Calculated properties

Task: estimate the rev-vdW-DF2 result for SiI* dissociation to I* + Si* over Si-terminated Mo5Si3(110) (remark: an earlier saddle may be higher).
Answer: TS Si···I distance (bond cleavage) 3.99 Å, ν_imag of the transition state (magnitude, slab frozen) 57 cm-1, net adsorbate charge at the transition state from Bader analysis -0.28 e and zero-point energy correction to the forward activation energy -0.02 eV

Q: What does rev-vdW-DF2 give for the CoSi2(110) surface reaction SiI3N(C(CH3)(NCH(CH3)2))(CH(CH3)2) → SiI2N(C(CH3)(NCH(CH3)2))(CH(CH3)2) + I (Co/Si termination, all species adsorbed) (remark: further bonds break past the saddle)?
A: The TS Si···I distance (bond cleavage) is 2.99 Å, the ν_imag of the transition state (magnitude, slab frozen) is 33 cm-1, the net adsorbate charge at the transition state from Bader analysis is -0.26 e and the zero-point energy correction to the forward activation energy is -0.03 eV.